First-principles data

crystal, space group, method, calculated band gap [eV]
ThW₂O₈, P3̄m1, HSE, 5.91
LiMg₂Ag, Fm3̄m, r²SCAN, 0.00